Computed values

Calculations on InAg2CaF8 (P2/m) with r2SCAN yield a mean Bader basin volume V_Bader of Ag of 16.2 Å3, a mean Bader basin volume V_Bader of Ca of 11.6 Å3, a mean Bader basin volume V_Bader of In of 11.1 Å3 and a mean Bader basin volume V_Bader of F of 13.1 Å3.
With r²SCAN+rVV10, we obtain for Sn2AgNaI6 (R3) a mean Bader basin volume V_Bader of Na of 10.0 Å3, a mean Bader basin volume V_Bader of Ag of 21.1 Å3, a mean Bader basin volume V_Bader of Sn of 25.2 Å3 and a mean Bader basin volume V_Bader of I of 48.5 Å3.
With r2SCAN, we obtain for Sc4AsSe2 (Cmcm) a mean Bader basin volume V_Bader of Sc of 13.6 Å3, a mean Bader basin volume V_Bader of As of 34.1 Å3 and a mean Bader basin volume V_Bader of Se of 29.1 Å3.
Calculations on Ga5Ir3Ca2 (Ibam) with r2SCAN yield a mean Bader basin volume V_Bader of Ca of 13.1 Å3, a mean Bader basin volume V_Bader of Ir of 24.5 Å3 and a mean Bader basin volume V_Bader of Ga of 16.1 Å3.
With r2SCAN, we obtain for BaSb2Xe5F22 (Fmmm) a mean Bader basin volume V_Bader of Ba of 23.2 Å3, a mean Bader basin volume V_Bader of Sb of 8.2 Å3, a mean Bader basin volume V_Bader of Xe of 33.9 Å3 and a mean Bader basin volume V_Bader of F of 16.1 Å3.
Calculations on Am2Pd2Zn (Immm) with r2SCAN yield a mean Bader basin volume V_Bader of Am of 23.6 Å3, a mean Bader basin volume V_Bader of Pd of 22.2 Å3 and a mean Bader basin volume V_Bader of Zn of 17.8 Å3.
With r2SCAN, we obtain for Al2PtLi (Fm-3m) a mean Bader basin volume V_Bader of Li of 3.1 Å3, a mean Bader basin volume V_Bader of Pt of 37.5 Å3 and a mean Bader basin volume V_Bader of Al of 7.4 Å3.
With r²SCAN+rVV10, we obtain for C16H13Br2NO (P21/m) a mean Bader basin volume V_Bader of C of 9.7 Å3, a mean Bader basin volume V_Bader of H of 6.1 Å3, a mean Bader basin volume V_Bader of O of 16.7 Å3, a mean Bader basin volume V_Bader of N of 14.0 Å3 and a mean Bader basin volume V_Bader of Br of 36.5 Å3.